Simulation summary

a single Ag adatom at an A step (with a square microfacet) of Al(111)
functional: transition-state theory on RPBE with r2SCAN+rVV10's prefactor
remark: the same calculation in r2SCAN+rVV10 missed its lab check on barriers; the prefactor is assumed, and may be tenfold off; only a scale, as the barrier is under 3 kT
rate per path of descending the step by exchange (250 °C): 1.3e+11 s⁻¹
rate per path of descending the step by exchange (400 °C): 2.2e+11 s⁻¹